{"compound": "monoclinic HfO₂", "space_group": "P2₁/c, No. 14", "system": "vanadium replacing Hf, net spin 0 μB at charge +1 and 1 μB at charge 0", "method": "DFT-r2SCAN", "remark": "from an extrapolated curve; such barriers missed their lab check, and real ones can be far lower", "classical electron capture barrier at charge +1 from the configuration coordinate diagram [eV]": 1.27}